Simulation summary

Crystal, Space group, Theory, Result, measured
Sr₃GeN₂, P4/mbm, r²SCAN, density 4.60 g/cm³; energy above competing phases 51 meV/atom; cohesive energy 3.85 eV/atom; states at Fermi level 0.18 per eV per atom, -
CuFeO(PO4), Pnma, r2SCAN+U, density 4.40 g/cm³; energy above competing phases -13 meV/atom, -
Co2MnAl, Fm-3m, r²SCAN, density 7.31 g/cm³; energy above competing phases 8 meV/atom; cohesive energy 4.42 eV/atom; states at Fermi level 0.41 per eV per atom, -
ZnP₂N₄, I4̄, r²SCAN, density 4.14 g/cm³; energy above competing phases -93 meV/atom; cohesive energy 4.47 eV/atom, -
Ga₂HgSiAs₄, I4̄, r²SCAN, density 5.92 g/cm³; energy above competing phases 52 meV/atom; cohesive energy 3.00 eV/atom, -
SbTe, P3̄m1, optB86b-vdW, density 6.41 g/cm³; energy above competing phases 2 meV/atom; states at Fermi level 0.02 per eV per atom, -
NiTeS, Pnma, r²SCAN, density 6.58 g/cm³; energy above competing phases 70 meV/atom; cohesive energy 3.56 eV/atom; states at Fermi level 0.51 per eV per atom, -
LN, Pca2₁, r²SCAN, density 4.63 g/cm³; energy above competing phases 17 meV/atom; cohesive energy 6.09 eV/atom, "LiNbO3 (trigonal, R3c): density 4.64 g/cm³ (X-ray density)"